the gas-phase ligand exchange PtH2(CH3)Cp + SiH4 → PtH3Cp + SiH3CH3 by r2SCAN-D4//ωB97X-D3(BJ) (remark: not checked against measurements; part of the path wasn't followed, so the barrier may be higher; a far lower saddle may exist) => activation enthalpy at 298 K (from separated reactants, singlet path) 155.2 kJ/mol
aqueous acid–base equilibrium [CeF₄(H₂O)₄] ⇌ [CeF₄(OH)(H₂O)₂]⁻ + H⁺ + H₂O by ωB97M-V/SMD//B3LYP-D4 with 12 explicit outer waters (remark: this method missed its lab check; the method's mean absolute error on like measurements is 1.6 log units) => pKa at 25 °C 6.7, standard Gibbs energy of reaction at 25 °C 38.1 kJ/mol